Formula, Method, Formation energy [eV/atom]
δ-TaNO, rev-vdW-DF2, -2.0